* fcc Ir(111)/C/fcc Ir(111) junction with 12.1 C atoms per nm², listed from the bottom up, close-packed rows parallel, the two leads aligned: r2SCAN + Landauer transport (remark: this method missed its lab check on sharp joins of pure metals; an idealized interface; a lower structure may exist) RA 1.36 fΩ m², mean electron reflection probability 72.1 %, Landauer conductance per unit area 0.5290 ×10¹⁵ S/m²
* asymmetric 37° GB in hcp Ru with (-1 -1 2 1) of one grain parallel to (-1 1 0 0) of the other: LAK + Landauer transport (remark: the same calculation in r2SCAN missed its lab check) RA 0.869 fΩ m², 1 − T̄ for electrons incident from the (-1 -1 2 1) grain (T̄ = mean transmission probability) 58.3 %, 1 − T̄ for electrons incident from the (-1 1 0 0) grain (T̄ = mean transmission probability) 54.6 %, Landauer conductance per unit area 0.6494 ×10¹⁵ S/m²
* Σ25 (710)[001] symmetric tilt grain boundary in fcc Rh: r2SCAN + Landauer transport (remark: this method missed its lab check) RA 0.262 fΩ m², mean electron reflection probability 38.4 %, Landauer conductance per unit area 1.467 ×10¹⁵ S/m²
* (31-43) twin boundary in hexagonal close-packed rhenium: LAK + Landauer transport (remark: the same calculation in r2SCAN missed its lab check) RA 1.46 fΩ m², mean electron reflection probability 61.8 %, Landauer conductance per unit area 0.4219 ×10¹⁵ S/m²
* fcc Cu(111) / bcc Mo(110) junction, the lowest in energy of 3 small samples, listed from the bottom up, matched at 10:8 surface cells, strained by up to 0.9%, each crystal's close-packed rows turned from the last one's by 6°, with about 50% of the atoms exchanged at random between the two interfacial planes: PBEsol + Landauer transport (remark: the same calculation in r2SCAN missed its lab check on sharp joins of pure metals; the mixing is imposed, and needn't be stable) RA 1.12 fΩ m², ⟨R⟩ for electrons impinging from the bottom Cu lead 54.7 %, average reflection probability R for electrons incident from the upper Mo side 58.2 %, Landauer conductance per unit area 0.5024 ×10¹⁵ S/m²
* the B20 CoSi(001) / 7.8 N atoms per nm² / B20 CoSi(001) junction, listed from the bottom up, close-packed rows parallel: r2SCAN + Landauer transport (remark: this method missed its lab check on sharp joins of pure metals; an idealized interface; sensitive to the cell, as the crystal has few channels; a lower structure may exist) RA 107 fΩ m², mean electron reflection probability 87.6 %, Landauer conductance per unit area 0.008169 ×10¹⁵ S/m²
* the L12 Al3Sc(111) / about 10 Å of melt-quenched TiN / L12 Al3Sc(111) junction, the lowest in energy of 3 small samples, listed from the bottom up, close-packed rows parallel, the two leads twinned: PBEsol + Landauer transport (remark: the same calculation in r2SCAN missed its lab check on sharp joins of pure metals; a learned potential made the glass; the film has reacted with the leads; its magnetic state is unsure) RA 5.16 fΩ m², mean electron reflection probability 73.6 %, Landauer conductance per unit area 0.1426 ×10¹⁵ S/m²
* MnP-type NiSi(010)/7 N atoms per nm²/MnP-type NiSi(010) junction, listed from the bottom up, close-packed rows parallel: LAK + Landauer transport (remark: the same calculation in r2SCAN missed its lab check on sharp joins of pure metals; an idealized interface) RA 2.46 fΩ m², mean electron reflection probability 57.7 %, Landauer conductance per unit area 0.2345 ×10¹⁵ S/m²
* Ir/Ru/Ir via interface, fcc Ir(111) on both sides, with 4 atomic planes of hcp Ru(0001), listed from the bottom up, strained by up to 0.4%, close-packed rows parallel, the two leads aligned: r2SCAN + Landauer transport (remark: this method missed its lab check on sharp joins of pure metals; an idealized interface) RA 0.381 fΩ m², mean electron reflection probability 41.7 %, Landauer conductance per unit area 1.094 ×10¹⁵ S/m²
* Σ9 (221)[1-10] symmetric tilt grain boundary in bcc Ta: PBEsol + SOC + Landauer transport (remark: the same calculation in r2SCAN missed its lab check) RA 0.987 fΩ m², mean electron reflection probability 63.4 %, Landauer conductance per unit area 0.6424 ×10¹⁵ S/m²
* Σ9 CSL boundary in fcc Cu (asymmetric tilt, (552)/(-1-12) planes, [1-10] axis): LAK + Landauer transport (remark: the same calculation in r2SCAN missed its lab check; may depend on the cell's size; the boundary changed form in its last relaxation) RA 0.192 fΩ m², 1 − T̄ for electrons incident from the (552) grain (T̄ = mean transmission probability) 18.7 %, 1 − T̄ for electrons incident from the (-1-12) grain (T̄ = mean transmission probability) 17.1 %, Landauer conductance per unit area 0.9333 ×10¹⁵ S/m²
* the Σ5 (210)[001] symmetric tilt grain boundary in C11b WSi2: r2SCAN + Landauer transport (remark: this method missed its lab check on pure metals' clean boundaries; sensitive to the cell, as the crystal has few channels) RA 8.17 fΩ m², mean electron reflection probability 51.9 %, Landauer conductance per unit area 0.06348 ×10¹⁵ S/m²
* asymmetric 52.2° grain boundary (5 -11 3)/(-5 -9 7) (Σ31) in CsCl-type NiAl: PBEsol + Landauer transport (remark: the same calculation in r2SCAN missed its lab check on pure metals' clean boundaries; may depend on the cell's size; a form of nearly equal energy has another resistance; may not be converged) RA 0.653 fΩ m², 1 − T̄ for electrons incident from the (5 -11 3) grain (T̄ = mean transmission probability) 39.5 %, 1 − T̄ for electrons incident from the (-5 -9 7) grain (T̄ = mean transmission probability) 41.9 %, Landauer conductance per unit area 0.6228 ×10¹⁵ S/m²
* asymmetric 35.4° grain boundary (1 -4 1)/(-11 -4 5) (Σ27) in fcc Ag: PBEsol + Landauer transport (remark: the same calculation in r2SCAN missed its lab check) RA 0.176 fΩ m², mean electron reflection probability 13.3 %, Landauer conductance per unit area 0.7557 ×10¹⁵ S/m²
* C54 TiSi2(001) / 4 atomic planes of W2N (fcc metal with ordered N in half of its octahedral holes)(001) / C54 TiSi2(001) junction, listed from the bottom up, matched at 7:8:7 surface cells, strained by up to 2.5%, each crystal's close-packed rows turned from the last one's by 14° then 14°, with a the shortest axis and c the longest: r2SCAN + Landauer transport (remark: this method missed its lab check on sharp joins of pure metals; an idealized interface; a layer is distorted or partly rebuilt) RA 4.63 fΩ m², mean electron reflection probability 70.9 %, Landauer conductance per unit area 0.1533 ×10¹⁵ S/m²
* Σ33 (714)[11-2] symmetric tilt grain boundary in CsCl-type IrAl: PBEsol + Landauer transport (remark: the same calculation in r2SCAN missed its lab check on pure metals' clean boundaries; may not be converged) RA 6.78 fΩ m², mean electron reflection probability 69.0 %, Landauer conductance per unit area 0.1017 ×10¹⁵ S/m²
* the (21-32) twin boundary in hcp Os: r2SCAN + Landauer transport (remark: this method missed its lab check) RA 1.07 fΩ m², mean electron reflection probability 58.3 %, Landauer conductance per unit area 0.5437 ×10¹⁵ S/m²
* (30-32)[1-210] symmetric tilt grain boundary in AlB2-type TiB2: LAK + Landauer transport (remark: the same calculation in r2SCAN missed its lab check on pure metals' clean boundaries) RA 2.76 fΩ m², mean electron reflection probability 49.2 %, Landauer conductance per unit area 0.1781 ×10¹⁵ S/m²
* the Σ13 (431)[-111] symmetric tilt grain boundary in fcc Al: r2SCAN + Landauer transport (remark: this method missed its lab check) RA 0.371 fΩ m², mean electron reflection probability 33.9 %, Landauer conductance per unit area 0.9149 ×10¹⁵ S/m²
* the (20-21) twin boundary in WC-type TaN: PBEsol + Landauer transport (remark: the same calculation in r2SCAN missed its lab check on pure metals' clean boundaries; a lower structure may exist; sensitive to the cell, as the crystal has few channels) RA 52.6 fΩ m², mean electron reflection probability 69.7 %, Landauer conductance per unit area 0.01325 ×10¹⁵ S/m²
* the Σ3 (55-7)/(-1-13)[1-10] asymmetric tilt grain boundary in rock-salt TiN: r2SCAN + Landauer transport (remark: this method missed its lab check on pure metals' clean boundaries; may not be converged) RA 1.31 fΩ m², 1 − T̄ for electrons incident from the (55-7) grain (T̄ = mean transmission probability) 63.5 %, 1 − T̄ for electrons incident from the (-1-13) grain (T̄ = mean transmission probability) 61.4 %, Landauer conductance per unit area 0.4782 ×10¹⁵ S/m²
* Os2Al3-type Ru2Al3(110)/8 Cl atoms per nm²/Os2Al3-type Ru2Al3(110) junction, listed from the bottom up, close-packed rows parallel: PBEsol + Landauer transport (remark: the same calculation in r2SCAN missed its lab check on sharp joins of pure metals; an idealized interface) RA 3.49 fΩ m², mean electron reflection probability 64.5 %, Landauer conductance per unit area 0.1849 ×10¹⁵ S/m²
* Cu(111) (A1)/NiSi(010) (MnP prototype) heterojunction, listed from the bottom up, matched at 16:3 surface cells, strained by up to 2.4%, each crystal's close-packed rows turned from the last one's by 9°: PBEsol + Landauer transport (remark: the same calculation in r2SCAN missed its lab check on sharp joins of pure metals; an idealized interface) RA 0.759 fΩ m², ⟨R⟩ for electrons impinging from the bottom Cu lead 56.2 %, mean electron reflection probability, upper NiSi side 17.9 %, Landauer conductance per unit area 0.4884 ×10¹⁵ S/m²
* Al-terminated θ-CuAl2(110) / Si-terminated fluorite NiSi2(111) junction, listed from the bottom up, matched at 4:7 surface cells, strained by up to 2.5%, each crystal's close-packed rows turned from the last one's by 9°: PBEsol + Landauer transport (remark: the same calculation in r2SCAN missed its lab check on sharp joins of pure metals; an idealized interface; a lower structure may exist) RA 2.57 fΩ m², average reflection probability for electrons incident from the lower CuAl2 72.5 %, mean electron reflection probability, upper NiSi2 side 61.3 %, Landauer conductance per unit area 0.2602 ×10¹⁵ S/m²